Simulation summary

r²SCAN gives an O atom (bonded to 1 In, 1 Ga and 1 Zn; 3.58 Å from the defect) at an O vacancy holding two H (charge +2; as one H on metal and a hydroxyl; the missing O was bonded to 1 In and 2 Ga; nearest metals Ga at 1.8 Å, In at 2.2 Å, Ga at 2.5 Å, Ga at 3.4 Å and Ga at 3.8 Å) in amorphous mixed oxide of indium, gallium and zinc in the atomic proportions 2:3:1 (remark: such values missed their lab check; a learned potential made the glass) a quadrupole coupling C_Q of ¹⁷O of 5.94 MHz and a field-gradient asymmetry η of 0.32.
optB88-vdW//rev-vdW-DF2 predicts that atomic hydrogen adsorbed on iridium (111) with nitrogen preadsorbed at 3.7 atoms/nm² (lateral cell area: 1.61 nm²) (remark: the same calculation in rev-vdW-DF2 missed its lab check on clean surfaces; the clean surface's cell may differ in width) has a change in adsorption energy from the clean surface (positive if weaker) of 0.03 eV.
ωB97M-V//ωB97X-D3(BJ) predicts that the gas-phase dissociative ionization e⁻ + NbCl5(NMe3) → NbCl4(NMe3) + Cl⁺ + 2 e⁻ (remark: not checked against measurements) has a thermochemical threshold energy at 0 K of 15.55 eV.
r2SCAN with a full core hole predicts that an O atom (of a hydroxyl; neighbours Ga at 1.98 Å (which has 5 O), In at 2.03 Å (4 O); H at 0.990 Å; 0.99 Å from the defect) at interstitial H (charge +1; as a hydroxyl; nearest metals In at 2.4 Å, Ga at 2.4 Å, Ga at 2.5 Å, In at 2.6 Å and In at 3.8 Å) in amorphous InGaO_x (In/Ga = 1/1) (spectrum broadened by 1 eV, photon energies calibrated using the experimental ZnO peak) (remark: such values missed their lab check; a learned potential made the glass) has an onset of the O K-edge absorption (where the cross-section reaches 0.25 Mb) of 532.42 eV, a centroid of the O K-edge absorption (over 528 to 548 eV) of 539.77 eV, a peak energy of the O K-edge absorption (1st of 3 peaks) of 538.5 eV, a peak energy of the O K-edge absorption (2nd of 3 peaks) of 542.1 eV and a peak energy of the O K-edge absorption (3rd of 3 peaks) of 544.6 eV.
r2SCAN+rVV10//rev-vdW-DF2 predicts that the elementary step *TiF4 + *Si → *TiF3 + *SiF on the Si–Ti-terminated (0001) surface of Ti5Si3 (remark: the same calculation in rev-vdW-DF2 missed its lab check; run without spin, with rev-vdW-DF2's change with spin added; the program warned about an electronic state; a lower path, on which other bonds change too, may exist) has an activation barrier from the separately adsorbed reactants of 1.54 eV.
HSE06 ΔSCF on r2SCAN geometries predicts that a Ga atom (with a share of the trapped electrons; neighbours O at 1.85, 1.91 and 1.97 Å; nearest metal Ga at 2.40 Å; 1.56 Å from the defect) at an O vacancy with one H 2.2 Å away (charge -1; as H on metal; the missing O was bonded to 2 Ga and 1 Zn; the metals nearest to the vacant site are Ga at 1.4 Å, Ga at 1.6 Å, Zn at 2.4 Å, Ga at 2.7 Å and Zn at 3.1 Å) in amorphous Ga-Zn oxide (Ga:Zn = 5:1) (remark: not checked against measurements; a learned potential made the glass; metals trap two of the electrons; without the cell's charged background, about 0.2 eV higher per unit of positive charge) has a core-level Ga 2p binding-energy shift (relative to its element's mean in the defect-free film) of -0.56 eV.
LDA gives vacancy-compensated Sc-doped Hf0.5Zr0.5O2 in the antipolar Pbca structure, 12.5% Sc on cation sites, 3.12% V_O on O sites (on a (001) polar-phase template at +2% epitaxial strain, in its own energetically favored orientation, one Hf14Zr14Sc4O62 quasirandom configuration) (remark: not checked against measurements) a shortest edge of the pseudocubic cell of 4.913 Å, a middle edge of the pseudocubic cell of 5.106 Å and a longest edge of the pseudocubic cell of 5.245 Å.
r²SCAN predicts that La on Hf's site next to a vacancy of O in HfZrO4 in Pc (polar orthorhombic phase, Hf and Zr in alternate (001) planes, charge -3, on the O site with 2 Hf at 2.04 to 2.13 Å and 1 Zr at 2.17 Å) (remark: such values missed their lab check) has an initial-state O 1s binding-energy shift from the perfect crystal (one atom 2.4 Å from the defect's centre) of -0.59 eV, an initial-state O 1s binding-energy shift from the perfect crystal (one atom 2.6 Å from the defect's centre) of -0.55 eV, an initial-state O 1s binding-energy shift from the perfect crystal (one atom 2.7 Å from the defect's centre, the lower in value of 2 sorts there) of -0.61 eV, an initial-state O 1s binding-energy shift from the perfect crystal (one atom 2.7 Å from the defect's centre, the higher in value of 2 sorts there) of -0.07 eV, an initial-state O 1s binding-energy shift from the perfect crystal (one atom 2.9 Å from the defect's centre) of -0.58 eV and an initial-state O 1s binding-energy shift from the perfect crystal (one atom 3.0 Å from the defect's centre) of -0.21 eV.
r²SCAN gives the Hf–vacancy complex (Hf_Ge–V_Ge) in alpha-quartz GeO2 in No. 152 (q = 0) (remark: such values missed their lab check) an initial-state O 1s binding-energy shift from the perfect crystal (one atom 4.0 Å from the defect's centre) of -0.20 eV, an initial-state O 1s binding-energy shift from the perfect crystal (one atom 4.4 Å from the defect's centre) of -0.01 eV and an initial-state Ge 2p binding-energy shift from the perfect crystal (one atom 5.1 Å from the defect's centre) of 0.31 eV.
GGA-PBEsol predicts that the step along [011] on the (100) surface of Co in No. 225 (Co atom coordinated by 10 atoms within 2.94 Å, non-reconstructed (7 -1 1) vicinal with single-height steps separating terraces of width 8.6 Å) has an outward displacement from the bulk site (normal to the vicinal surface) of 0.04 Å, a mean change in its bond lengths from the bulk of -0.3 %, a centre of its occupied d states (relative to the Fermi level) of -2.17 eV and an atomic magnetic moment of 1.69 μB.
rev-vdW-DF2 predicts that the elementary step *CH3CH2CH2CH → *CH3CH2CH2C + *H on tetragonal-phase MoSi2(110) with mixed Mo/Si termination (remark: not checked against measurements) has a reaction energy (each species adsorbed separately) of -0.44 eV.
r²SCAN predicts that the N–Li complex (N_O–Li_i) in wurtzite ZnO (charge 0, Cs symmetry, local vibrational mode: the 2nd highest of 6) (remark: its lab check passed, but had no case like this) has a harmonic wavenumber of 629 cm-1, a harmonic wavenumber (¹⁵N in place of ¹⁴N at the defect's N) of 613 cm-1 and a harmonic wavenumber (⁶Li in place of ⁷Li at the defect's Li) of 633 cm-1.
r2SCAN+rVV10 predicts that a shorted capacitor of polar (Pca21) Hf0.5Zr0.5O2 (001) between Ti-ended TiN(111) electrodes (8 cation planes thick, ordered alloy, rock-salt TiN strained to fit the film, abrupt single-domain model, polarization counted from cubic fluorite, with Mo in place of the metal of the electrode's first plane at its top interface, polarized toward the top interface, at the interface that the polarization points toward) (remark: not checked against measurements) has an areal density of contacts from the film's O to the electrode's Mo of 10.1 per nm², a shortest length of contacts from the film's O to the electrode's Mo of 2.05 Å, a mean length of contacts from the film's O to the electrode's Mo of 2.19 Å, an areal density of contacts from the film's Hf to the electrode's Mo of 12.6 per nm², a shortest length of contacts from the film's Hf to the electrode's Mo of 2.76 Å and a mean length of contacts from the film's Hf to the electrode's Mo of 3.17 Å.
r2SCAN with semicore states predicts that an O atom (bonded to 1 In and 2 Ga at 1.86 to 2.08 Å) in amorphous InGaO_x (In/Ga = 1/2) (pristine, quenched model 5) (remark: such values missed their lab check; a learned potential made the glass) has a quadrupole coupling C_Q of ¹⁷O of 3.68 MHz.
PBEsol at r2SCAN's lattice gives the Al–O complex (Al_Ga–O_i) in monoclinic Ga2O3 (charge state 0, 6-fold coordinated Ga site and 3-fold coordinated O site, C1 symmetry) a bond length O-O (at the defect, 80-site cell, one k-point) of 1.451 Å and a mean distance from Al to 4 O neighbours (for the defect's Al, 80-site cell, one k-point) of 1.884 Å.
r2SCAN+rVV10 gives the etch step HBr(g) → Br (on 2 La) + H (on 1 OH) (HBr splitting its H-Br bond, starting over La and O) on hydroxylated hexagonal La2O3(0001), with 10.0 OH per nm² (1.20 nm² cell) (remark: not checked against measurements; the surface has many forms, and lower ones may exist; the surface is metastable, as it has a lower form) a reaction energy (from the separated reactants to the product) of -1.80 eV.
r2SCAN with a full core hole predicts that an O atom (neighbours Ga at 1.97 Å (which has 4 O), Ga at 1.99 Å (4 O), Zn at 2.11 Å (4 O), In at 2.30 Å (6 O); 2.21 Å from the defect) at an O vacancy (charge +2; the missing O was bonded to 1 In, 1 Ga and 1 Zn; nearest metals Ga at 2.1 Å, Zn at 2.1 Å, In at 2.3 Å, In at 3.7 Å and In at 3.8 Å) in amorphous mixed oxide of indium, gallium and zinc in the atomic proportions 2:1:1 (remark: such values missed their lab check; a learned potential made the glass) has a shift of the onset of the O K-edge absorption (relative to the same atom without the defect) of 0.34 eV and a shift of the centroid of the O K-edge absorption (relative to the same atom without the defect) of 0.00 eV.
HSE gives Hf on Al's site next to a vacancy of O in alpha-Al2O3 in R-3c (charge -2, spin 1/2, about C1 symmetry) a net spin on all the Al atoms of 0.30 electrons, a net spin on all the Hf atoms of 0.44 electrons and a net spin on all the O atoms of 0.26 electrons.
HSE gives a Ga vacancy decorated with H near the interface of an Al2O3 overlayer on GaN(0001) (at a depth of 3.4 Å in GaN, measured from interface 1 between its Ga face (0001) and Al2O3) (remark: one site in one model; this method missed its lab check) an isotropic N-14 hyperfine coupling of the atom with the most spin (charge state 0) of 15.6 MHz.
r2SCAN+rVV10 predicts that Zn_2 cluster on the clean MgO(100) surface (energetically best arrangement flat on the substrate) has a shortest Zn-Zn distance within the cluster of 2.87 Å, a shortest distance to a surface O atom of 2.48 Å, a net Bader charge on the cluster of -0.07 e, a net Hirshfeld spin moment on the cluster of 0.0 μB and an adhesion energy against the free cluster frozen in this shape (positive if bound) of 0.62 eV.
ωB97M-V/SMD//B3LYP-D4 predicts that Si–N bond cleavage in water of the SiON model cluster Si(OSiH3)(NH2)2–NHSiH3 by F⁻ accompanied by NH4⁺ (reactants plus 3 explicit H2O, preformed etchant complex conc. 1 M, associative mechanism) (remark: this method missed its lab check) has a Gibbs energy of the reactant complex relative to the separated reactants (25 °C) of 20.9 kJ/mol, a Gibbs energy of the first transition state relative to the separated reactants (Si-F forms, 25 °C) of 45.5 kJ/mol, a Gibbs energy of the first intermediate relative to the separated reactants (adduct, 25 °C) of 26.0 kJ/mol, a Gibbs energy of the second transition state relative to the separated reactants (H transfer, 25 °C) of 45.1 kJ/mol, a Gibbs energy of the second intermediate relative to the separated reactants (adduct, 25 °C) of 20.7 kJ/mol and a Gibbs energy of the third transition state relative to the separated reactants (Si-N breaks, 25 °C) of 28.6 kJ/mol.
PBEsol on HSE06 geometries gives the F–Sr complex (F_O–Sr_Hf) in ferroelectric orthorhombic HfO2 (charge 0, spin 1/2, on the O site with 3 Hf at a mean 2.10 Å, about C1 symmetry, nucleus: O with 1 O at 2.07 Å, 2 Hf at 2.08 Å and 1 Sr at 2.33 Å, with the most spin) (remark: this charge is never the stable one; the electron may be partly the host's own) an isotropic ¹⁷O hyperfine coupling a of -36.2 MHz, an axial ¹⁷O hyperfine coupling b (A∥ = a + 2b) of -78.5 MHz, a quadrupole coupling eQVzz/h of ¹⁷O of -7.51 MHz and a net spin on the atom (in its Voronoi cell) of 0.496 electrons.
r²SCAN gives a single He atom inserted into amorphous TiN (in one cell, at the most stable site, with nearby atoms N 2.33, N 2.43, Ti 2.43, N 2.47, Ti 2.87, Ti 2.88, Ti 2.89, Ti 3.05 Å away, without zero-point energy) (remark: not checked against measurements; a learned potential made the glass) a solution energy at the most stable site (per atom, from He gas) of 0.62 eV.
r2SCAN with semicore states gives an O atom (bonded to 3 Ga at 1.83 to 1.95 Å) in amorphous GaZnO_x (Ga/Zn = 2/1) (pristine, quenched model 6) (remark: such values missed their lab check; a learned potential made the glass) a quadrupole coupling C_Q of ¹⁷O of 5.85 MHz.